Simulation summary

compound  space group  theory  result  observed
CaLaCu2O4  I-42m  DFT (PBE)  heat of formation -1.96 eV per atom  -
Pt6BeHg2  P-3m1  r2SCAN meta-GGA  G-modulus 24 GPa; Young's modulus 70 GPa  -
Li5V2Mo3O10  P1  r2SCAN+U+rVV10  largest atom-resolved magnetic moment 1.62 μB; μ_0M 0.00 T; energy gain of the FM state over the most stable alternative spin configuration -161 meV per magnetic atom  -
Nb4NiP  I422  r2SCAN meta-GGA  heat of formation -0.60 eV per atom  -
Cs2CuBeF6  P21/m  r2SCAN meta-GGA  largest atom-resolved magnetic moment 0.74 μB; μ_0M 0.00 T; energy gain of the FM state over the most stable alternative spin configuration -2 meV per magnetic atom  -
NaSn2IrS6  C2/m  DFT (PBE)  crystal density 4.30 g/cm³; energy relative to competing phases -80 meV/atom  -
Ag3NbSe3S  R3m  r2SCAN+rVV10  magnetic moment per atom 0.00 Bohr magnetons per atom  -
Ag2TeSe2S  Cmc21  HSEsol  calculated energy gap 1.87 eV  -
Ag2Te  Cmcm  DFT (PBE)  heat of formation -0.03 eV per atom  Ag2Te (P21/c): formation enthalpy = -36 kJ/mol, or -0.124 eV/atom (298.15 K)
RbMnCrF6  F-43m  DFT (PBE)  heat of formation -2.60 eV per atom  -
KCr2F5  P4/mmm  r2SCAN+U+rVV10  largest atom-resolved magnetic moment 2.89 μB; μ_0M 0.00 T; energy gain of the FM state over the most stable alternative spin configuration -166 meV per magnetic atom  -
Na5Te3  Fmmm  r2SCAN+rVV10  heat of formation -0.96 eV per atom  -
K2IrO2  I4/mmm  r2SCAN meta-GGA  heat of formation -0.96 eV per atom  -
Sc3V2Pt3  P63/mcm  r2SCAN meta-GGA  magnetic moment per atom 0.00 Bohr magnetons per atom  -
ThRuSi  I41md  r2SCAN meta-GGA  heat of formation -0.75 eV per atom  -
Sm3B2N4  Immm  DFT (PBE)  heat of formation -1.32 eV per atom  -
NiRh2Se4  C2/m  PBEsol+DMFT at 600 K with a fixed double counting, paramagnetic  DMFT spectral gap in the paramagnetic state 0.0 eV; DFT+DMFT mass enhancement factor 1.6; Sommerfeld parameter γ per f.u. in dynamical mean-field theory (DMFT) 16.2 mJ/(mol K²); maximum DMFT instantaneous local moment √⟨m_z²⟩ 1.20 μB; largest persistent on-site moment along one axis in the paramagnetic DMFT solution 0.4 μB  -
Li7MoTc5O24  Pmn21  r2SCAN meta-GGA  heat of formation -1.88 eV per atom  -
EuSi  Cmcm  r2SCAN meta-GGA  G-modulus 38 GPa; Young's modulus 92 GPa  -
Cu3AuSc4O12  Pm  r2SCAN meta-GGA  heat of formation -2.10 eV per atom  -
CaNi2GeSi  I4mm  r2SCAN meta-GGA  heat of formation -0.61 eV per atom  -
CsCrVF6  Imma  r2SCAN+U  crystal density 4.09 g/cm³; energy relative to competing phases -34 meV/atom; density of states at the Fermi level 0.13 per eV per atom  -
GdLuCu2Se4  P2/m  r2SCAN+rVV10  average volume per atom 22.6 Å³/atom  -
KFeF4  Cmc21  r2SCAN meta-GGA  crystal density 3.20 g/cm³; energy relative to competing phases 14 meV/atom; crystal binding energy relative to isolated atoms 4.32 eV per atom  -